Computed values

[r²SCAN+rVV10] silicon (001) (clean, 2x1 reconstruction), band of the scissor of AsH2 bonded to Si (one mode per cell) at the reacting site after the step AsH3(g) → AsH2* + H* (at the two atoms of one dimer (bare Si and bare Si)), simulation cell of 2.4 nm² (remark: the product may have lower forms): harmonic frequency ω = 970 1/cm, harmonic frequency ω of the deuterated analog (D for H) = 690 1/cm
[r²SCAN with HSE06 band edges] B4C (Cm), interstitial N atom (N_i), atoms exchanged with reservoirs of the pure elements (remark: a lower state may be missing; not checked against measurements): formation energy with the Fermi level at midgap = 1.19 eV, equilibrium charge state for a mid-gap Fermi level = -1 e